Relaxed structures from a DFT study of these cases:
- an O vacancy with added 2 F near the interface of Al2O3 on As-terminated In0.5Ga0.5As(001)
- an O vacancy near the interface of Al2O3 on As-terminated In0.5Ga0.5As(001)

They can include metastable forms and reference structures, such as a clean host or a free molecule. Learned potentials proposed many of the starting structures, and made any amorphous part.

A periodic cell (Al58As56F2Ga24H4In24O80), relaxed in r2SCAN:
248
Lattice="11.849 0 0 0 11.7451 0 -0.5169 -0.4714 31.2563" pbc="T T T"
As 0.906 0.689 0.208
As 8.002 2.039 0.197
As 4.17 4.729 0.236
As 8.137 7.758 0.233
As 10.674 4.851 0.438
H 5.279 5.751 0.429
As 0.697 6.517 0.551
As 3.46 9.324 0.622
As 9.634 9.702 0.617
In -0.024 2.738 1.549
In 5.8 8.732 1.537
Ga 2.655 11.45 1.584
Ga 8.555 0.001 1.725
In 5.765 2.923 1.658
Ga 2.657 5.716 1.93
Ga 9.019 5.947 1.865
In 11.703 8.627 1.906
As 4.133 1.291 2.984
As 10.113 1.375 3.103
As 7.415 4.404 3.1
As 4.22 7.198 3.189
As 7.284 10.167 3.19
As 1.446 4.093 3.291
As 1.426 10.133 3.313
As 10.149 7.288 3.52
Ga 8.723 2.824 4.566
In 5.685 11.66 4.62
Ga 2.886 2.708 4.661
In 5.749 5.709 4.683
Ga 2.843 8.638 4.678
In 11.617 11.621 4.669
In 11.747 5.633 4.759
Ga 8.673 8.752 4.769
As 1.465 1.282 6.121
As 7.357 1.353 6.064
As 10.058 4.217 6.149
As 4.169 10.146 6.137
As 4.207 4.188 6.15
As 1.489 7.17 6.153
As 7.32 7.213 6.159
As 10.074 10.174 6.198
Ga 8.708 -0.091 7.588
In 5.805 2.761 7.635
In 11.716 2.767 7.583
Ga 2.833 5.687 7.584
Ga 8.712 5.738 7.593
In 11.709 8.647 7.603
In 5.756 8.691 7.638
Ga 2.803 11.574 7.617
As 1.453 4.252 9.049
As 4.188 1.289 9.087
As 10.108 1.317 9.056
As 7.373 4.272 9.091
As 4.174 7.157 9.053
As 10.087 7.19 9.067
As 1.455 10.109 9.092
As 7.376 10.177 9.067
In -0.145 -0.145 10.539
Ga 2.821 2.788 10.508
Ga 8.767 2.795 10.508
In 11.669 5.685 10.52
Ga 2.82 8.599 10.529
Ga 8.741 8.706 10.524
In 5.799 -0.145 10.59
In 5.746 5.721 10.565
As 1.441 1.368 11.98
As 7.419 1.374 12.014
As 4.17 4.213 12.035
As 10.121 4.189 12.022
As 1.415 7.141 11.976
As 7.361 7.227 11.97
As 4.235 10.033 11.977
As 10.12 10.151 12.024
Ga 2.857 -0.168 13.29
Ga 8.716 5.715 13.356
Ga 8.807 -0.051 13.487
In 5.838 2.812 13.533
Ga 2.721 5.644 13.454
In -0.136 8.633 13.464
In -0.126 2.771 13.578
In 5.834 8.645 13.575
As 4.232 1.194 14.793
As 10.031 7.124 14.837
As 1.475 10.226 14.769
As 4.067 7.12 14.866
As 7.509 10.216 14.935
As 7.346 4.45 14.987
As 10.159 1.34 15.135
As 1.439 4.215 15.112
Ga 2.931 8.855 16.214
In 5.745 -0.237 16.404
Ga 2.833 2.478 16.367
Ga 8.71 2.981 16.394
In -0.234 5.81 16.437
Ga 8.89 8.72 16.37
In 5.511 5.699 16.51
In -0.063 11.46 16.565
As 0.897 7.961 17.458
As 6.631 7.879 17.572
As 2.137 0.535 17.715
As 4.55 3.563 17.722
H 8.532 0.55 17.828
As 7.344 1.493 17.752
As 10.765 9.387 17.947
As 4.702 9.564 17.854
As 9.974 4.635 18.214
F 8.486 10.351 18.769
H 1.253 7.634 18.893
Al 2.952 4.007 19.365
O 1.384 4.784 19.714
O -0.017 2.14 19.813
F 6.799 5.453 19.788
Al 1.521 1.148 19.94
Al -0.191 3.923 19.854
Al 8.662 5.681 20.003
Al 6.85 8.036 19.963
Al 7.4 1.858 20.168
O 4.44 0.409 20.407
O 2.696 2.524 20.418
O 6.74 9.665 20.417
Al 8.286 10.63 20.431
O 9.066 2.458 20.451
O 3.758 5.165 20.547
O 8.519 7.411 20.526
Al 10.471 1.348 20.582
O 9.847 -0.239 20.717
Al 5.587 10.943 20.73
O 7.141 0.242 20.84
Al 4.371 2.03 20.812
O 6 2.825 20.76
Al 5.386 5.658 20.895
Al 2.096 5.88 21.048
O 5.466 7.411 21.022
O 0.956 0.03 21.153
O 2.634 7.564 21.387
O 11.141 3.969 21.595
O 8.662 4.938 21.61
O 0.376 6.465 21.584
Al 9.718 8.283 21.807
O 11.444 8.936 21.817
Al 4.166 8.321 21.973
O 8.867 9.788 21.991
O 4.661 10.058 22.038
Al 9.339 3.313 22.104
Al 0.575 10.494 22.227
Al 1.046 7.958 22.328
O 10.392 1.443 22.381
O 6.179 5.118 22.383
O 4.261 2.737 22.514
Al 6.124 3.308 22.514
O 1.927 4.808 22.527
Al 9.717 11.329 22.58
O 7.773 2.558 22.683
Al 0.118 5.117 22.665
Al 7.838 5.904 22.915
O 1.854 9.525 22.948
Al 2.669 3.337 23.04
O 9.289 7.077 23.056
O 11.259 11.028 23.51
Al 11.318 2.254 23.594
O 1.212 2.482 23.562
Al 4.775 11.008 23.584
O 5.867 0.804 23.674
O 4.081 7.754 23.68
O 10.052 3.435 23.817
O 8.515 -0.058 23.858
Al 7.506 1.387 23.977
O 1.252 7.427 24.034
O 3.526 0.557 24.156
O 7.011 7.135 24.154
O 6.002 3.203 24.323
O 6.156 10.072 24.339
O 8.156 4.962 24.432
O -0.333 5.329 24.37
Al 4.629 1.953 24.499
Al 2.552 8.675 24.493
Al 8.746 7.544 24.713
O 3.236 3.342 24.766
Al 5.353 7.235 24.78
O 3.759 10.002 24.813
O 9.066 9.18 24.929
Al 7.832 10.342 24.88
Al 9.878 4.744 25.112
Al -0.312 -0.284 25.208
O -0.31 1.537 25.211
Al 6.59 4.624 25.157
O 5.08 5.546 25.33
Al 0.842 6.273 25.3
Al 1.451 2.376 25.412
Al 2.969 -0.308 25.66
O 7.97 1.686 25.714
O 1.221 10.764 25.745
Al 3.593 4.671 25.92
O 9.623 6.569 25.925
O 2.446 5.938 25.961
Al 5.377 9.905 25.971
O 4.978 1.918 26.297
O 5.328 8.141 26.312
O 2.214 8.49 26.266
O 10.212 -0.069 26.389
O 2.438 1.261 26.362
O 0.961 3.659 26.408
Al 9.689 1.728 26.453
O 9.825 3.591 26.485
O 7.123 10.322 26.539
Al 6.627 2.279 26.735
O 6.779 4.057 26.78
O 0.288 6.776 26.902
O 4.377 11.08 26.877
O 11.122 9.199 27.241
Al 10.51 7.509 27.253
Al 1.086 9.565 27.261
O 3.548 3.848 27.514
Al 2.119 7.028 27.481
Al 3.537 2.016 27.586
Al 10.626 10.801 27.894
Al 5.187 7.617 28.035
Al 1.083 3.625 28.122
O 3.811 6.521 28.24
O 8.498 8.356 28.164
Al 7.75 9.953 28.156
O 9.459 1.873 28.265
Al 9.685 3.677 28.3
O 0.479 11.127 28.278
O 6.964 1.961 28.398
Al 6.743 4.825 28.369
O 6.57 6.569 28.42
O 1.761 8.478 28.617
Al 4.777 11.168 28.64
O 1.894 2.112 28.696
O 9.091 11.025 28.711
O 11.329 4.056 28.798
O 8.448 4.883 28.79
O 1.663 5.274 28.775
O 4.689 9.141 28.796
O 4.511 1.293 28.916
O 10.343 6.704 28.851
Al 3.599 4.896 29.025
O 6.59 11.081 28.97
Al 8.069 0.737 29.138
Al 8.446 6.819 29.089
O 2.983 11.035 29.194
Al 1.547 0.419 29.337
O 5.458 4.049 29.266
Al -0.109 5.695 29.431
Al 3.037 9.277 29.571
Al 5.747 2.303 29.682
H 9.564 9.428 30.451

A periodic cell (Al58As56F2Ga24H4In24O80), relaxed in r2SCAN:
248
Lattice="11.849 0 0 0 11.7451 0 -0.5169 -0.4714 31.2563" pbc="T T T"
As 0.948 0.729 0.236
As 8.022 2.102 0.158
As 4.186 4.723 0.2
As 8.14 7.764 0.257
As 10.68 4.842 0.427
H 5.286 5.756 0.391
As 0.71 6.505 0.535
As 9.646 9.703 0.638
As 3.485 9.355 0.667
In -0.016 2.755 1.573
In 5.773 2.937 1.642
In 5.808 8.741 1.581
Ga 2.674 11.476 1.624
Ga 8.565 0.028 1.705
Ga 2.668 5.71 1.91
Ga 9.03 5.937 1.869
In 11.721 8.611 1.912
As 4.148 1.311 2.999
As 10.108 1.386 3.107
As 7.412 4.406 3.104
As 4.216 7.185 3.194
As 7.302 10.19 3.194
As 1.458 4.108 3.298
As 1.421 10.136 3.322
As 10.154 7.284 3.523
Ga 8.71 2.822 4.574
In 5.682 11.657 4.629
Ga 2.88 2.713 4.676
In 5.738 5.698 4.694
Ga 2.831 8.629 4.683
In 11.599 11.614 4.675
In 11.744 5.63 4.77
Ga 8.671 8.75 4.772
As 1.444 1.285 6.122
As 7.342 1.352 6.074
As 10.045 4.215 6.149
As 4.153 10.143 6.135
As 4.19 4.189 6.17
As 1.472 7.172 6.165
As 7.305 7.215 6.158
As 10.056 10.173 6.21
Ga 8.679 -0.099 7.603
In 5.781 2.748 7.649
In 11.689 2.761 7.594
Ga 2.806 5.685 7.602
Ga 8.692 5.732 7.593
In 11.681 8.638 7.616
In 5.73 8.681 7.642
Ga 2.775 11.566 7.614
As 4.153 1.275 9.089
As 10.071 1.317 9.065
As 1.415 4.251 9.063
As 7.349 4.268 9.088
As 4.14 7.16 9.066
As 10.055 7.179 9.076
As 1.424 10.108 9.093
As 7.342 10.163 9.079
In 11.658 -0.159 10.539
Ga 2.78 2.772 10.509
Ga 8.727 2.793 10.523
In 11.631 5.682 10.546
Ga 2.776 8.601 10.542
Ga 8.695 8.678 10.539
In 5.713 5.706 10.559
In 5.752 11.578 10.599
As 1.393 1.352 11.978
As 7.36 1.367 12.01
As 4.133 4.199 12.019
As 10.073 4.189 12.046
As 1.375 7.148 12
As 7.301 7.203 11.989
As 4.182 10.026 12.002
As 10.076 10.129 12.017
Ga 2.791 -0.176 13.312
Ga 2.701 5.632 13.443
Ga 8.64 5.689 13.395
Ga 8.743 -0.084 13.456
In 5.768 2.791 13.539
In -0.189 8.638 13.494
In -0.164 2.758 13.581
In 5.746 8.595 13.597
As 4.127 1.217 14.824
As 9.957 7.132 14.843
As 1.434 10.22 14.816
As 4.014 7.056 14.933
As 7.402 10.213 14.902
As 7.274 4.379 15.02
As 10.099 1.288 15.073
As 1.425 4.221 15.082
Ga 2.83 8.786 16.264
Ga 8.805 8.755 16.338
Ga 2.786 2.541 16.431
Ga 8.661 2.859 16.373
In 11.554 5.753 16.377
In 5.599 11.463 16.38
In 5.522 5.675 16.605
In -0.142 11.48 16.562
As 0.724 7.932 17.486
As 6.614 7.888 17.607
H 8.398 0.275 17.721
As 7.288 1.31 17.73
As 1.982 0.667 17.793
As 4.515 3.517 17.858
As 4.637 9.51 17.863
As 10.648 9.463 17.918
As 9.986 4.375 17.959
H 1.043 7.625 18.934
Al 2.916 3.958 19.505
Al -0.209 3.699 19.581
O 1.307 4.667 19.697
O 9.562 -0.279 19.768
F 6.2 5.855 19.84
Al 6.439 7.898 20.032
Al 1.511 1.079 20.102
Al 7.406 1.686 20.146
Al 9.576 5.607 20.132
O -0.07 2.005 20.168
O 9.76 7.289 20.24
O 6.842 9.625 20.228
O 4.557 0.392 20.272
Al 10.312 1.035 20.537
O 9.054 2.308 20.482
Al 8.319 10.585 20.56
O 2.671 2.454 20.706
Al 5.621 10.879 20.727
Al 4.475 1.99 20.775
O 6.108 2.752 20.772
O 3.558 5.043 20.808
O 10.774 4.455 20.949
O 7.158 0.145 21.021
O 4.956 7.614 21.044
Al 5.063 5.852 21.135
Al 1.831 5.71 21.182
O 1.203 -0.114 21.303
O 8.47 5.002 21.445
O 2.442 7.369 21.511
F 7.39 7.381 21.476
Al 10.058 8.167 21.679
Al 9.221 3.442 21.848
O 0.219 6.367 21.887
O 9.185 9.765 21.877
O -0.195 8.971 21.957
Al 3.784 8.49 22.11
O 4.693 10.118 22.082
O 10.433 0.685 22.3
Al 0.798 10.416 22.41
O 4.349 2.648 22.514
Al 6.181 3.372 22.474
O 1.548 4.428 22.471
O 6.068 5.191 22.46
Al 1.026 7.809 22.516
O 7.871 2.644 22.734
Al 2.58 3.033 22.711
Al -0.238 4.832 22.674
Al 7.805 6.102 22.714
O 10.573 3.324 23.041
O 9.384 7.123 23.019
O 2.154 9.378 22.952
Al 9.821 10.81 23.168
Al 11.369 1.795 23.34
O 1.281 2.047 23.516
Al 4.845 11.025 23.633
O 5.94 0.801 23.707
O 4.043 7.738 23.768
O -0.331 10.808 23.82
O 8.52 -0.065 23.981
Al 7.563 1.417 23.952
O 3.603 0.536 24.18
O 7.069 7.172 24.223
O 1.185 7.501 24.243
O 6.056 3.233 24.292
O 8.276 4.99 24.296
Al 4.671 1.991 24.417
O 11.358 5.313 24.442
O 6.179 10.067 24.42
O 3.175 3.346 24.627
Al 8.802 7.675 24.591
O 9.15 9.372 24.607
Al 2.622 8.609 24.664
Al 5.382 7.251 24.788
O 3.8 9.993 24.903
Al 6.657 4.707 25.025
Al 7.803 10.398 24.992
O 11.26 1.524 25.101
Al 1.628 2.459 25.274
Al 9.792 5.042 25.288
O 5.093 5.552 25.279
Al -0.184 -0.239 25.432
Al 0.769 6.197 25.357
Al 3.051 -0.279 25.71
O 8.032 1.744 25.682
Al 3.597 4.672 25.808
O 1.346 10.785 25.924
O 2.41 5.906 25.967
O 9.562 6.776 25.955
Al 5.376 9.881 26.037
O 5.004 1.997 26.246
O 2.473 1.31 26.324
O 0.932 3.605 26.328
O 5.339 8.123 26.339
Al 9.77 1.761 26.368
O 9.811 3.692 26.428
O 2.288 8.474 26.416
O 10.288 -0.076 26.529
O 7.187 10.208 26.624
Al 6.667 2.376 26.65
O 6.854 4.159 26.681
O 4.461 11.138 26.913
O 0.244 6.762 26.958
O 11.176 9.237 27.335
O 3.538 3.868 27.435
Al 10.494 7.592 27.363
Al 1.155 9.57 27.388
Al 3.582 2.047 27.544
Al 2.118 6.984 27.542
Al 1.111 3.622 28.046
Al 10.68 10.827 28.037
Al 5.2 7.622 28.058
O 9.495 1.917 28.197
O 8.613 8.38 28.23
O 6.99 2.016 28.321
Al 9.705 3.705 28.259
Al 6.773 4.875 28.291
O 3.841 6.517 28.254
Al 7.801 9.96 28.27
O 6.617 6.618 28.427
O 0.532 11.138 28.39
O 1.933 2.134 28.674
O 11.36 4.061 28.743
O 1.687 5.284 28.721
O 1.778 8.453 28.727
Al 4.818 11.211 28.675
O 8.464 4.9 28.767
O 4.725 9.153 28.814
O 9.12 11.063 28.805
O 4.54 1.336 28.897
O 10.353 6.692 28.905
Al 3.648 4.876 28.974
O 6.622 11.122 28.993
Al 8.111 0.818 29.097
Al 8.469 6.819 29.142
O 5.473 4.087 29.172
O 3.037 11.05 29.227
Al 1.616 0.464 29.386
Al -0.076 5.685 29.407
Al 5.791 2.35 29.627
Al 3.085 9.284 29.62
H 9.597 9.401 30.475

A periodic cell (Al58As56F2Ga24H4In24O80), relaxed in r2SCAN:
248
Lattice="11.849 0 0 0 11.7451 0 -0.5169 -0.4714 31.2563" pbc="T T T"
As 0.943 0.74 0.227
As 7.949 2.096 0.202
As 4.156 4.713 0.198
As 8.125 7.742 0.261
As 10.659 4.838 0.406
H 5.263 5.738 0.395
As 0.685 6.501 0.51
As 3.481 9.358 0.633
As 9.612 9.701 0.641
In 11.812 2.757 1.567
In 5.801 8.724 1.563
Ga 2.663 11.471 1.609
Ga 8.531 0.013 1.731
In 5.737 2.941 1.67
Ga 2.642 5.707 1.906
Ga 9.015 5.937 1.866
In 11.701 8.609 1.895
As 4.124 1.304 3.015
As 10.089 1.385 3.111
As 7.397 4.41 3.117
As 4.197 7.188 3.19
As 7.269 10.175 3.212
As 1.433 4.109 3.304
As 1.408 10.132 3.311
As 10.146 7.281 3.524
Ga 8.697 2.825 4.584
In 5.668 11.658 4.647
Ga 2.861 2.714 4.682
In 5.726 5.711 4.7
Ga 2.818 8.633 4.684
In 11.593 11.614 4.673
In 11.731 5.636 4.784
Ga 8.661 8.746 4.778
As 1.433 1.282 6.137
As 7.335 1.352 6.092
As 4.182 4.191 6.175
As 10.036 4.217 6.169
As 1.467 7.174 6.179
As 7.299 7.215 6.176
As 4.141 10.142 6.154
As 10.051 10.172 6.215
Ga 8.68 -0.1 7.615
In 11.685 2.762 7.61
Ga 2.805 5.685 7.614
Ga 8.685 5.734 7.615
In 11.678 8.643 7.629
Ga 2.77 11.569 7.635
In 5.774 2.757 7.661
In 5.727 8.687 7.66
As 4.153 1.283 9.114
As 10.073 1.314 9.086
As 1.42 4.25 9.084
As 7.342 4.27 9.116
As 4.142 7.157 9.085
As 10.057 7.184 9.099
As 1.421 10.107 9.118
As 7.346 10.165 9.102
Ga 2.784 2.779 10.543
Ga 8.73 2.793 10.541
In 5.762 -0.156 10.62
In 11.662 -0.156 10.566
In 5.713 5.714 10.593
In 11.638 5.685 10.564
Ga 2.779 8.595 10.56
Ga 8.703 8.685 10.567
As 1.396 1.355 12.011
As 7.38 1.369 12.045
As 1.38 7.144 12.031
As 7.315 7.206 12.023
As 4.192 10.023 12.011
As 4.133 4.212 12.069
As 10.082 4.189 12.065
As 10.089 10.132 12.06
Ga 2.802 -0.188 13.323
Ga 8.667 5.692 13.422
Ga 8.762 -0.075 13.507
Ga 2.696 5.644 13.503
In -0.177 8.629 13.534
In -0.164 2.764 13.612
In 5.795 2.806 13.566
In 5.767 8.619 13.618
As 4.157 1.202 14.813
As 1.45 10.217 14.844
As 9.971 7.122 14.899
As 7.427 10.221 14.946
As 4.029 7.093 14.964
As 10.129 1.301 15.148
As 1.402 4.217 15.146
As 7.309 4.397 15.061
Ga 2.873 8.829 16.316
Ga 2.79 2.49 16.411
Ga 8.657 2.863 16.435
Ga 8.789 8.731 16.393
In 5.628 11.488 16.411
In 11.55 5.769 16.478
In 5.53 5.701 16.608
In -0.084 11.484 16.624
As 0.767 7.95 17.529
As 6.636 7.888 17.686
H 8.409 0.314 17.786
As 2.113 0.574 17.802
As 7.298 1.347 17.802
As 4.539 3.5 17.786
As 4.69 9.55 17.928
As 10.668 9.454 17.961
As 9.972 4.461 18.187
H 1.089 7.647 18.979
Al 2.922 3.938 19.411
O 1.331 4.674 19.72
O 9.609 -0.219 19.752
Al -0.223 3.748 19.859
F 6.845 5.69 19.861
Al 8.804 5.733 19.922
O -0.021 1.974 19.982
Al 1.556 1.071 20.089
Al 7.452 1.797 20.234
Al 6.931 7.966 20.152
O 6.944 9.708 20.216
O 4.519 0.409 20.308
O 8.947 7.467 20.255
Al 10.388 1.073 20.527
O 9.131 2.369 20.533
O 3.719 5.132 20.543
O 2.7 2.512 20.639
Al 8.347 10.728 20.568
Al 5.622 10.892 20.641
Al 4.474 2.027 20.734
O 6.075 2.854 20.698
O 5.185 7.504 20.781
Al 5.315 5.76 20.896
O 7.132 0.223 21
Al 2.039 5.848 21.011
O 1.159 -0.103 21.294
O 2.556 7.515 21.391
O 8.677 5.009 21.541
O 11.085 3.921 21.572
O 0.312 6.419 21.595
Al 9.891 8.217 21.648
O -0.291 8.931 21.838
F 7.221 7.485 21.915
Al 4.064 8.344 21.938
O 9.139 9.844 21.877
Al 9.293 3.388 22.022
O 4.729 10.046 21.992
O 10.498 0.727 22.29
O 6.144 5.165 22.363
Al 1.052 7.863 22.398
Al 0.665 10.421 22.375
O 4.38 2.686 22.479
Al 6.144 3.372 22.464
O 1.92 4.773 22.476
O 7.762 2.573 22.617
Al 0.129 5.02 22.631
Al 2.674 3.22 22.736
Al 7.881 6.058 22.829
O 9.413 7.155 23.033
O 1.951 9.402 23.019
Al 9.742 10.793 23.245
Al 11.382 1.847 23.348
O 1.212 2.42 23.305
Al 4.788 10.99 23.569
O 5.885 0.773 23.729
O 10.082 3.015 23.657
O 4.123 7.739 23.657
O 11.424 10.729 23.834
O 8.465 -0.005 23.992
Al 7.485 1.469 23.975
O 3.534 0.533 24.102
O 1.227 7.304 24.092
O 6.09 3.217 24.3
O 8.317 4.872 24.261
O 11.436 5.177 24.324
Al 4.63 1.975 24.413
O 7.118 6.997 24.396
O 6.128 10.018 24.359
Al 2.59 8.574 24.549
O 9.062 9.414 24.545
O 3.194 3.321 24.596
Al 8.864 7.675 24.654
Al 5.383 7.213 24.782
O 3.763 9.984 24.836
Al 9.922 4.333 24.871
O -0.067 1.425 25.036
Al 6.692 4.738 25.042
Al 7.714 10.425 24.958
Al 1.507 2.414 25.206
O 5.08 5.511 25.243
Al 0.812 6.078 25.331
Al -0.133 -0.273 25.408
Al 3.019 -0.275 25.657
O 7.91 1.692 25.756
Al 3.599 4.63 25.79
O 2.478 5.918 25.936
O 1.36 10.762 25.935
O 9.614 6.92 25.993
Al 5.311 9.868 25.985
O 4.941 2.004 26.236
O 0.974 3.714 26.235
O 2.454 1.326 26.265
O 5.286 8.115 26.311
O 2.24 8.455 26.308
O 9.848 3.484 26.418
O 10.3 0.029 26.471
Al 9.54 1.684 26.559
O 7.103 10.247 26.592
Al 6.568 2.395 26.692
O 6.842 4.16 26.693
O 0.321 6.715 26.923
O 4.411 11.137 26.865
Al 10.613 7.546 27.269
O 11.156 9.252 27.265
Al 1.147 9.57 27.336
O 3.508 3.87 27.436
Al 3.507 2.053 27.516
Al 2.157 7.001 27.467
Al 1.106 3.668 27.975
Al 5.204 7.638 28.044
Al 10.623 10.826 27.986
O 3.836 6.542 28.249
O 9.387 1.945 28.333
Al 9.692 3.726 28.265
Al 6.764 4.879 28.304
Al 7.693 10.026 28.258
O 6.906 2.055 28.363
O 6.597 6.612 28.413
O 8.429 8.478 28.374
O 0.463 11.145 28.367
O 1.854 2.139 28.606
Al 4.755 11.243 28.631
O 11.35 4.111 28.672
O 8.469 4.93 28.742
O 1.692 5.286 28.716
O 1.788 8.466 28.654
O 9.049 11.127 28.715
O 4.713 9.181 28.778
O 4.462 1.359 28.88
O 10.36 6.766 28.862
Al 3.622 4.9 28.963
O 6.55 11.198 28.99
Al 8.451 6.87 29.097
Al 8.001 0.834 29.159
O 5.435 4.122 29.178
O 2.981 11.058 29.178
Al 1.554 0.473 29.341
Al -0.076 5.726 29.364
Al 3.07 9.296 29.583
Al 5.691 2.379 29.653
H 9.528 9.427 30.469

A periodic cell (Al58As56F2Ga24H4In24O80), relaxed in HSE06:
248
Lattice="11.849 0 0 0 11.7451 0 -0.5169 -0.4714 31.2563" pbc="T T T"
As 0.946 0.727 0.236
As 8.029 2.103 0.158
As 4.201 4.727 0.196
As 8.143 7.766 0.268
As 10.685 4.835 0.417
H 5.294 5.767 0.384
As 0.699 6.498 0.531
As 9.641 9.695 0.645
As 3.476 9.339 0.669
In -0.012 2.754 1.57
In 5.771 2.935 1.636
In 5.806 8.743 1.575
Ga 2.679 11.476 1.617
Ga 8.565 0.026 1.704
Ga 2.67 5.713 1.896
Ga 9.032 5.929 1.864
In 11.722 8.607 1.903
As 4.154 1.31 2.995
As 10.115 1.384 3.101
As 7.409 4.399 3.096
As 4.222 7.185 3.183
As 7.297 10.19 3.186
As 1.454 4.113 3.289
As 1.418 10.133 3.31
As 10.16 7.281 3.514
Ga 8.713 2.818 4.57
In 5.684 11.655 4.626
Ga 2.878 2.713 4.669
In 5.739 5.697 4.684
Ga 2.83 8.627 4.674
In 11.602 11.609 4.667
In 11.745 5.631 4.764
Ga 8.671 8.748 4.764
As 1.438 1.284 6.115
As 7.339 1.35 6.071
As 10.05 4.216 6.144
As 7.302 7.212 6.15
As 4.155 10.142 6.129
As 4.194 4.191 6.162
As 1.468 7.173 6.16
As 10.06 10.171 6.202
Ga 8.68 -0.101 7.6
In 5.78 2.75 7.642
In 11.689 2.76 7.589
Ga 2.806 5.686 7.598
Ga 8.693 5.732 7.589
In 11.681 8.639 7.611
In 5.73 8.681 7.634
Ga 2.775 11.568 7.61
As 4.157 1.278 9.085
As 10.076 1.318 9.062
As 1.41 4.251 9.059
As 7.344 4.268 9.084
As 4.144 7.162 9.062
As 10.059 7.181 9.073
As 1.418 10.109 9.09
As 7.337 10.161 9.074
In 11.658 -0.157 10.537
Ga 2.78 2.775 10.508
Ga 8.726 2.793 10.522
In 11.631 5.684 10.542
Ga 2.776 8.604 10.539
Ga 8.695 8.679 10.538
In 5.713 5.708 10.554
In 5.753 11.579 10.593
As 1.387 1.355 11.976
As 7.354 1.367 12.01
As 4.139 4.203 12.019
As 10.076 4.193 12.043
As 1.371 7.15 11.998
As 7.294 7.205 11.987
As 4.186 10.031 11.999
As 10.079 10.132 12.017
Ga 2.793 -0.17 13.31
Ga 2.702 5.636 13.444
Ga 8.636 5.689 13.393
Ga 8.742 -0.082 13.46
In 5.768 2.793 13.539
In -0.188 8.641 13.492
In -0.167 2.761 13.578
In 5.744 8.598 13.594
As 4.127 1.225 14.829
As 9.959 7.133 14.838
As 1.434 10.223 14.812
As 4.019 7.064 14.935
As 7.391 10.214 14.905
As 7.268 4.38 15.023
As 10.101 1.294 15.076
As 1.417 4.226 15.079
Ga 2.83 8.793 16.264
Ga 8.804 8.756 16.329
Ga 2.779 2.552 16.432
Ga 8.662 2.867 16.382
In 11.554 5.761 16.374
In 5.597 11.473 16.382
In 5.515 5.677 16.604
In -0.131 11.488 16.552
As 0.714 7.945 17.468
As 6.598 7.897 17.602
H 8.403 0.277 17.723
As 7.291 1.31 17.732
As 1.995 0.659 17.79
As 4.521 3.515 17.858
As 4.646 9.516 17.859
As 10.652 9.473 17.898
As 10 4.383 17.965
H 1.033 7.633 18.914
Al 2.921 3.95 19.514
Al -0.201 3.692 19.588
O 1.315 4.658 19.707
O 9.554 -0.276 19.775
F 6.184 5.857 19.833
Al 6.426 7.904 20.031
Al 1.508 1.068 20.102
Al 9.591 5.609 20.144
Al 7.406 1.682 20.151
O -0.072 1.996 20.164
O 6.841 9.626 20.237
O 4.553 0.384 20.282
O 9.774 7.289 20.252
Al 10.308 1.035 20.543
O 9.052 2.309 20.486
Al 8.315 10.588 20.568
O 2.673 2.443 20.718
Al 5.618 10.875 20.733
Al 4.475 1.978 20.789
O 6.104 2.741 20.78
O 3.562 5.036 20.818
O 7.152 0.142 21.022
O 10.782 4.45 20.954
Al 5.065 5.849 21.137
O 4.951 7.611 21.05
Al 1.838 5.698 21.193
O 1.19 -0.123 21.302
O 8.482 5 21.45
O 2.445 7.361 21.518
F 7.383 7.368 21.466
Al 10.053 8.17 21.688
Al 9.225 3.44 21.851
O 0.231 6.355 21.895
O 9.19 9.772 21.88
O -0.196 8.96 21.969
Al 3.782 8.487 22.117
O 4.692 10.116 22.09
O 10.43 0.69 22.305
Al 0.79 10.409 22.411
O 4.349 2.64 22.523
Al 6.184 3.366 22.477
O 1.552 4.417 22.477
O 6.074 5.183 22.457
Al 1.03 7.802 22.517
O 7.872 2.641 22.737
Al 2.581 3.021 22.71
Al -0.23 4.825 22.679
Al 7.806 6.098 22.713
O 2.15 9.374 22.95
O 10.578 3.324 23.043
O 9.372 7.127 23.02
Al 9.817 10.818 23.173
Al 11.368 1.796 23.347
O 1.282 2.045 23.53
Al 4.841 11.024 23.642
O 5.941 0.799 23.717
O 4.041 7.743 23.774
O -0.336 10.81 23.822
O 8.512 -0.067 23.989
Al 7.561 1.419 23.959
O 3.607 0.535 24.188
O 7.061 7.161 24.229
O 1.19 7.498 24.242
O 6.062 3.231 24.295
O 8.278 4.996 24.299
Al 4.675 1.989 24.424
O 11.361 5.315 24.447
O 6.169 10.065 24.429
O 3.182 3.347 24.63
Al 8.793 7.67 24.592
O 9.134 9.367 24.607
Al 2.619 8.609 24.663
Al 5.377 7.251 24.793
O 3.793 9.994 24.908
Al 6.655 4.714 25.017
Al 7.793 10.394 24.992
O 11.237 1.519 25.098
Al 1.653 2.462 25.276
Al 9.794 5.047 25.29
O 5.086 5.551 25.274
Al -0.187 -0.233 25.434
Al 0.768 6.204 25.361
Al 3.051 -0.28 25.715
O 8.032 1.748 25.684
Al 3.593 4.672 25.813
O 1.342 10.793 25.93
O 2.406 5.905 25.973
O 9.566 6.78 25.953
Al 5.371 9.877 26.044
O 5.008 2.003 26.249
O 2.482 1.309 26.328
O 0.941 3.592 26.329
O 5.333 8.12 26.343
Al 9.769 1.765 26.368
O 9.81 3.697 26.428
O 2.275 8.475 26.41
O 10.3 -0.069 26.542
Al 6.668 2.389 26.646
O 7.183 10.199 26.624
O 6.851 4.17 26.677
O 4.46 11.135 26.915
O 0.245 6.765 26.963
O 11.175 9.237 27.343
O 3.536 3.868 27.437
Al 10.493 7.593 27.366
Al 1.151 9.57 27.389
Al 3.586 2.048 27.547
Al 2.119 6.989 27.54
Al 1.119 3.618 28.045
Al 10.685 10.829 28.042
Al 5.197 7.621 28.063
O 9.491 1.924 28.194
O 8.611 8.382 28.239
O 6.992 2.023 28.315
Al 9.704 3.71 28.257
Al 6.773 4.878 28.29
O 3.837 6.518 28.256
Al 7.803 9.963 28.267
O 6.614 6.619 28.435
O 0.537 11.129 28.399
O 1.939 2.131 28.675
O 11.363 4.059 28.735
O 1.688 5.277 28.725
O 1.789 8.458 28.721
Al 4.822 11.214 28.672
O 8.462 4.904 28.764
O 4.729 9.152 28.816
O 9.121 11.067 28.801
O 4.545 1.337 28.896
O 10.35 6.689 28.902
Al 3.643 4.876 28.973
O 6.626 11.126 28.987
Al 8.11 0.821 29.089
Al 8.468 6.822 29.146
O 5.475 4.088 29.169
O 3.048 11.053 29.235
Al 1.622 0.461 29.389
Al -0.078 5.681 29.399
Al 5.794 2.352 29.62
Al 3.091 9.287 29.621
H 9.574 9.405 30.478
